Computed values

Compound, System, Method, Remark, Isotropic hyperfine interaction with the ²⁹Si nucleus [MHz], ²⁹Si anisotropic HFCC A_aniso (A∥ = A_iso + 2A_aniso) [MHz]
sinoite (Si2N2O), "Fe dopant on a Si site (Fe_Si), charge -2, spin 2, about C1 symmetry, nucleus: Si with 1 O at 1.64 Å and 3 N at 1.64 to 1.75 Å, 3.04 Å from the atom with the most spin", DD-PBE0 on HSE06 geometries, the isotropic part lacks core polarization, 1.94, -0.48
4H-SiC, "interstitial F atom complexed with an interstitial F atom (F_i–F_i), 4H polytype, charge -1, spin 1/2, about Cs symmetry, nucleus: Si with 4 C at 1.81 to 1.90 Å, 1.81 Å from the atom with the most spin, mean of 2 alike", PBEsol on HSE06 geometries, this charge is never the stable one; the isotropic part lacks core polarization, 15.5, 0.53
diamond cubic Si, "substitutional B atom complexed with a substitutional Au atom (B_Si–Au_Si), charge +1, spin 1/2, about C3v symmetry, nucleus: Si with 4 Si at 2.35 to 2.38 Å, 7.92 Å from the atom with the most spin, mean of 3 alike", r2SCAN on HSE06 geometries, "sensitive to the k-mesh; rough, as it's sensitive to the k-mesh; the isotropic part lacks core polarization", -4.75, -1.29
β-Si3N4, "Ta dopant on a Si site (Ta_Si), charge 0, spin 1/2, about Cs symmetry, nucleus: Si with 4 N at 1.73 to 1.74 Å, 4.59 Å from the atom with the most spin", HSE06, the isotropic part lacks core polarization, -19.4, -1.32
alpha-quartz SiO2, "interstitial H atom complexed with a C dopant on a Si site (H_i–C_Si), charge 0, spin 1/2, about C1 symmetry, nucleus: Si with 4 O at 1.60 to 1.65 Å, 2.67 Å from the atom with the most spin", DD-PBE0 on HSE06 geometries, this charge is never the stable one; the isotropic part lacks core polarization, -14.0, -1.83
zinc-blende SiGe, "vacancy on the Si sublattice complexed with a vacancy on the Ge sublattice (V_Si–V_Ge), an ordered alloy, charge -1, spin 1/2, about C1 symmetry, nucleus: Si with 3 Ge at 2.40 to 2.51 Å, 5.75 Å from the atom with the most spin", DD-PBE0 on HSE06 geometries, "the ground state is unsure; sensitive to the k-mesh; rough, as it's sensitive to the k-mesh; the isotropic part lacks core polarization", 32.3, 2.81